According to r2SCAN meta-GGA, AuCs₂O₄Rh in Amm2 has a maximum local magnetic moment of 1.02 Bohr magnetons, a magnetization of 0.00 T and an E(lowest non-FM order) − E(FM) of -10.4 meV per magnetic atom.